Calculations on Cs2UI4Br2 (I4/mmm) with DFT (PBEsol) yield a magnetic moment per atom of 0.22 μB per atom.